DFT results

crystal & space group & method & result \\
\hline
Fe2VSe4 & Cm & r2SCAN+rVV10 & electron occupation of the 3d subshell per iron atom 6.5; centre of gravity of the occupied Fe 3d states with respect to the Fermi energy -3.45 eV; electron occupation of the 3d subshell per vanadium atom 3.9; centre of gravity of the occupied V 3d states with respect to the Fermi energy -2.18 eV; electron occupation of the 4p subshell per selenium atom 4.5; centre of gravity of the occupied Se 4p states with respect to the Fermi energy -3.52 eV \\
Cs2CuAsO4 & P21/m & r2SCAN meta-GGA & electron occupation of the 4p subshell per arsenic atom 1.2; mean energy of the filled arsenic 4p states measured from the valence band edge -5.66 eV; electron occupation of the 2p subshell per oxygen atom 5.1; mean energy of the filled oxygen 2p states measured from the valence band edge -3.50 eV \\
AlAu$_4$Ag$_4$ & I4/mmm & r2SCAN meta-GGA & electron occupation of the 4d subshell per silver atom 9.9; centre of gravity of the occupied Ag 4d states with respect to the Fermi energy -4.76 eV; electron occupation of the 5d subshell per gold atom 9.7; centre of gravity of the occupied Au 5d states with respect to the Fermi energy -4.68 eV; electron occupation of the 3p subshell per aluminum atom 2.4; centre of gravity of the occupied Al 3p states with respect to the Fermi energy -4.40 eV \\
CoRaIO$_6$ & P312 & r2SCAN meta-GGA & electron occupation of the 3d subshell per cobalt atom 7.2; mean energy of the filled cobalt 3d states measured from the valence band edge -1.46 eV; electron occupation of the 5p subshell per iodine atom 1.5; mean energy of the filled iodine 5p states measured from the valence band edge -7.04 eV; electron occupation of the 2p subshell per oxygen atom 5.0; mean energy of the filled oxygen 2p states measured from the valence band edge -3.51 eV \\
SnTiNa$_2$F$_8$ & Cmmm & r2SCAN meta-GGA & electron occupation of the 3d subshell per titanium atom 1.7; mean energy of the filled titanium 3d states measured from the valence band edge -6.07 eV; electron occupation of the 5s subshell per tin atom 1.8; mean energy of the filled tin 5s states measured from the valence band edge -3.54 eV; electron occupation of the 5p subshell per tin atom 0.6; mean energy of the filled tin 5p states measured from the valence band edge -4.77 eV \\
TaRhSe4 & Pmn21 & r2SCAN+rVV10 & electron occupation of the 4d subshell per rhodium atom 7.9; mean energy of the filled rhodium 4d states measured from the valence band edge -3.18 eV; electron occupation of the 5d subshell per tantalum atom 3.7; electron occupation of the 4p subshell per selenium atom 4.3; mean energy of the filled selenium 4p states measured from the valence band edge -3.30 eV \\
YIrC2 & Amm2 & r2SCAN meta-GGA & electron occupation of the 4d subshell per yttrium atom 1.9; centre of gravity of the occupied Y 4d states with respect to the Fermi energy -3.83 eV; electron occupation of the 5d subshell per iridium atom 7.7; centre of gravity of the occupied Ir 5d states with respect to the Fermi energy -3.29 eV; electron occupation of the 2p subshell per carbon atom 3.2; centre of gravity of the occupied C 2p states with respect to the Fermi energy -5.62 eV \\
MgCa$_2$SrBr$_8$ & P2/m & r2SCAN+rVV10 & electron occupation of the 4p subshell per bromine atom 5.8; mean energy of the filled bromine 4p states measured from the valence band edge -1.31 eV \\
Pd$_9$La$_2$Ca & P4/mmm & r2SCAN meta-GGA & electron occupation of the 5d subshell per lanthanum atom 2.2; centre of gravity of the occupied La 5d states with respect to the Fermi energy -2.93 eV; electron occupation of the 4f subshell per lanthanum atom 0.3; centre of gravity of the occupied La 4f states with respect to the Fermi energy -2.31 eV; electron occupation of the 4d subshell per palladium atom 9.4; centre of gravity of the occupied Pd 4d states with respect to the Fermi energy -2.43 eV \\
GaCuRh$_2$Sc$_4$ & R$\bar{3}$m & r2SCAN meta-GGA & electron occupation of the 4s subshell per gallium atom 1.3; centre of gravity of the occupied Ga 4s states with respect to the Fermi energy -6.71 eV; electron occupation of the 4p subshell per gallium atom 2.7; centre of gravity of the occupied Ga 4p states with respect to the Fermi energy -2.46 eV \\
MnSmSi & P4/nmm & r2SCAN meta-GGA & electron occupation of the 5d subshell per samarium atom 2.3; centre of gravity of the occupied Sm 5d states with respect to the Fermi energy -1.98 eV; electron occupation of the 3d subshell per manganese atom 5.5; centre of gravity of the occupied Mn 3d states with respect to the Fermi energy -3.25 eV; electron occupation of the 3p subshell per silicon atom 3.3; centre of gravity of the occupied Si 3p states with respect to the Fermi energy -2.60 eV \\
Ni$_2$CaSb & R$\bar{3}$m & r2SCAN meta-GGA & electron occupation of the 3d subshell per nickel atom 9.1; centre of gravity of the occupied Ni 3d states with respect to the Fermi energy -1.72 eV; electron occupation of the 5s subshell per antimony atom 1.6; centre of gravity of the occupied Sb 5s states with respect to the Fermi energy -10.68 eV; electron occupation of the 5p subshell per antimony atom 4.1; centre of gravity of the occupied Sb 5p states with respect to the Fermi energy -4.07 eV \\
RhSi$_4$P$_4$ & P1 & r2SCAN meta-GGA & electron occupation of the 4d subshell per rhodium atom 8.3; centre of gravity of the occupied Rh 4d states with respect to the Fermi energy -4.34 eV; electron occupation of the 3p subshell per silicon atom 2.5; electron occupation of the 3p subshell per phosphorus atom 3.6; centre of gravity of the occupied P 3p states with respect to the Fermi energy -5.58 eV \\
MoSe$_6$ICl$_6$ & P$\bar{1}$ & r2SCAN+U+rVV10 & electron occupation of the 4d subshell per molybdenum atom 4.4; electron occupation of the 4p subshell per selenium atom 3.9; mean energy of the filled selenium 4p states measured from the valence band edge -2.95 eV; electron occupation of the 5p subshell per iodine atom 4.9; mean energy of the filled iodine 5p states measured from the valence band edge -1.82 eV; electron occupation of the 3p subshell per chlorine atom 5.3 \\
Ga$_3$NiLa$_3$Ge$_2$ & P$\bar{6}$2m & r2SCAN meta-GGA & electron occupation of the 4p subshell per germanium atom 2.7; centre of gravity of the occupied Ge 4p states with respect to the Fermi energy -2.14 eV \\
RuZn8 & I4/mmm & r2SCAN meta-GGA & electron occupation of the 4d subshell per ruthenium atom 8.1; centre of gravity of the occupied Ru 4d states with respect to the Fermi energy -2.07 eV; electron occupation of the 3d subshell per zinc atom 10; centre of gravity of the occupied Zn 3d states with respect to the Fermi energy -7.85 eV \\